First-principles data

r2SCAN ΔSCF on HSE06 geometries gives a Si atom (bonded to 3 O at 1.63 to 1.65 Å and 1 Si at 2.43 Å; 1.4 Å from the defect's centre; 4.5 Å into the amorphous SiO2 from the interface) at an O vacancy (charge 0; 5.2 Å into the amorphous SiO2 from the interface) in a stack of SiO2 on Si3N4 (remark: atoms' shifts narrowly missed their lab check; one small model of the interface; the frozen core made Si's shifts 12% too large in test molecules; includes this model's interface dipole) a Si 2p core-level shift with respect to the mean binding energy in the interior of a-Si3N4 without the defect of 0.89 eV.
rev-vdW-DF2 predicts that an ordered monolayer of C6H6O (R-OH → RO* + ½ H2, R = phenyl) on bare Ag(111) surface (4.63 molecules per nm², 2 per cell) (remark: this kind of calculation missed its lab check; such tilts were far too large) has an average angle between the molecular tails and the surface normal of 6.5 °.